| Formula | Symmetry | Case | Functional | Remark | Result |
|---|---|---|---|---|---|
| Ir atom inserted into amorphous Y2Si2O7 | - | defect charge +3, EF at mid-gap, mean over cells (lowest-energy site in each) | PBEsol on r²SCAN geometries | not checked against measurements; a learned potential made the glass; the glass settled further in some cells | solution energy (against bulk Ir) 4.95 eV; solution energy (against a free Ir atom) -3.42 eV |
| MoC | P-6m2 | Ge on Mo's site, rich limits set by the pure elements or spontaneous vacancies, ignoring other compounds | RPBE on r²SCAN geometries | not checked against measurements | solution energy (Mo-rich, Ge from bulk Ge) 4.95 eV; solution energy (C-rich, Ge from bulk Ge) 4.58 eV |
| hexagonal niobium(III) nitride | P-6m2, hexagonal | palladium on the niobium site, chemical potentials bounded by the elemental phases or spontaneous vacancy formation, competing compounds not considered | r2SCAN | not checked against measurements | solution energy (Nb-rich, Pd from bulk Pd) 4.08 eV; solution energy (N-rich, Pd from bulk Pd) 1.42 eV |
| W dissolved interstitially in low-k organosilicate glass (SiCOH) with two CH3 groups for every three Si | - | defect charge +1, EF at mid-gap, mean over cells (lowest-energy site in each) | PBEsol on r²SCAN geometries | not checked against measurements; the glass is a bond-switching model | solution energy (against bulk W) 5.97 eV; solution energy (against a free W atom) -3.17 eV |
| tetragonal tungsten silicide | I4/mmm, tetragonal | H bound to the W vacancy, H coordinated by 1 Si, vacancy formation energy included, H referenced to H2 gas and removed W to elemental W | r2SCAN | not checked against measurements; vacancy energies converge slowly with the cell's size in this crystal | solution energy (without zero-point energy) 3.93 eV; solution energy (with zero-point energy) 3.97 eV |
| hexagonal tantalum(III) nitride | P-62m, hexagonal | gold on the nitrogen site | optB86b-vdW on r²SCAN geometries | not checked against measurements; may not be converged with the cell's size | solution energy (against bulk Au and N2) 9.41 eV |
| tetragonal Ru2Al3 | I4/mmm, tetragonal | interstitial carbon, most favorable position, C surrounded by 2 Al and 4 Ru atoms, supplied by CH4 decomposition with H2 evolution | r2SCAN | not checked against measurements | solution energy (without zero-point energy) 3.10 eV; solution energy (with zero-point energy) 2.55 eV |
| vitreous MgAl2O4 | - | one Kr atom, at the minimum-energy site of one simulation cell, centre 0.26 Å from the closest atom of the guest-free glass, closest contact Kr···Mg = 2.60 Å | rev-vdW-DF2 on r²SCAN+rVV10 geometries | not checked against measurements; a learned potential made the glass; bonds of the glass change | solution energy (from the free gas, negative if bound) 3.07 eV |
| cubic vanadium metal | Im-3m, cubic | Cl–vacancy complex, chlorine uptake from gaseous Cl2 at a site bordered by 10 V, counting the cost of creating the vacancy | PBEsol on rescaled r²SCAN geometries | not checked against measurements; run without spin, though r2SCAN would give the crystal moments | solution energy (without zero-point energy) 0.75 eV; solution energy (with zero-point energy from r2SCAN) 0.77 eV |
| Pd2Si | P-62m | Au on Si's site, the lowest of the inequivalent sites | r2SCAN | not checked against measurements | solution energy (against bulk Au and bulk Si) 1.80 eV |
| trigonal divanadium nitride | P-31m, trigonal | B bound to the V vacancy, 1-fold N-coordinated B, relative to the defect-free host, chemical potentials of α-rhombohedral B and pure V | PBEsol on rescaled r²SCAN geometries | not checked against measurements | solution energy (without zero-point energy) 3.17 eV |
| hexagonal molybdenum monophosphide | P-6m2, hexagonal | nickel on the molybdenum site, chemical potentials bounded by the elemental phases or spontaneous vacancy formation, competing compounds not considered | r2SCAN | not checked against measurements | solution energy (Mo-rich, Ni from bulk Ni) 1.67 eV; solution energy (P-rich, Ni from bulk Ni) 0.25 eV |
| cubic cobalt disilicide | Fm-3m, cubic | hafnium on the cobalt site | r2SCAN | not checked against measurements | solution energy (against bulk Hf and bulk Co) 3.01 eV |
| vitreous Na2Si2O5 | - | one He atom, at the minimum-energy site of one simulation cell, centre 2.71 Å from the closest atom of the guest-free glass, closest contact He···Na = 2.72 Å | rev-vdW-DF2 on r²SCAN+rVV10 geometries | not checked against measurements; a learned potential made the glass | solution energy (from the free gas, negative if bound) -0.03 eV |
| Ag atom inserted into amorphous LaAlO3 | - | q = 0, average of the lowest-energy sites of the cells | r2SCAN | not checked against measurements; a learned potential made the glass | solution energy (against bulk Ag) 2.59 eV; solution energy (against a free Ag atom) -0.28 eV |
| Ni atom inserted into amorphous Y2O3 | - | defect charge +1, EF at mid-gap, mean over cells (lowest-energy site in each) | HSE06 on r²SCAN geometries | not checked against measurements; a learned potential made the glass; the glass settled further in some cells | solution energy (against a free Ni atom) -3.26 eV |
| hexagonal tantalum disilicide | P6222, hexagonal | indium on the tantalum site, chemical potentials bounded by the elemental phases or spontaneous vacancy formation, competing compounds not considered | RPBE on r²SCAN geometries | not checked against measurements | solution energy (Ta-rich, In from bulk In) 4.83 eV; solution energy (Si-rich, In from bulk In) 3.50 eV |
| cubic nickel disilicide | Fm-3m, cubic | zinc on the nickel site, chemical potentials bounded by the elemental phases or spontaneous vacancy formation, competing compounds not considered | r2SCAN | not checked against measurements | solution energy (Ni-rich, Zn from bulk Zn) 2.67 eV; solution energy (Si-rich, Zn from bulk Zn) 2.33 eV |
| Ag atom inserted into amorphous GeSe2 | - | defect charge +1, EF at mid-gap, mean over cells (lowest-energy site in each) | r2SCAN | not checked against measurements; a learned potential made the glass; the guest binds to a flaw of the glass in some cells; the glass settled further in some cells | solution energy (against bulk Ag) 0.21 eV; solution energy (against a free Ag atom) -2.66 eV |
| hexagonal Ti2AlN | P63/mmc, hexagonal | interstitial iron | r2SCAN | not checked against measurements | solution energy (against bulk Fe) 2.18 eV |
| added Mo atom in a-SiN:H (H content 20 at.%) | - | q = 0, average of the lowest-energy sites of the cells | DD-PBE0 on r²SCAN geometries | not checked against measurements; the glass is a bond-switching model; the glass settled further in some cells; this method may prefer other sites | solution energy (against a free Mo atom) -2.61 eV |
| cubic scandium trialuminide | Pm-3m, cubic | potassium on the aluminum site | PBEsol on r²SCAN geometries | not checked against measurements | solution energy (against bulk K and bulk Al) 4.12 eV |
| tetragonal iridium(IV) oxide | P42/mnm, tetragonal | zirconium on the iridium site, chemical potentials bounded by the elemental phases or spontaneous vacancy formation, competing compounds not considered | PBEsol on r²SCAN geometries | not checked against measurements | solution energy (Ir-rich, Zr from bulk Zr) -6.63 eV; solution energy (O-rich, Zr from bulk Zr) -9.28 eV |
| tetragonal Ta4N5 | I4/m, tetragonal | iron on the nitrogen site, most favorable crystallographically distinct site | optB86b-vdW on r²SCAN geometries | not checked against measurements | solution energy (against bulk Fe and N2) 3.38 eV |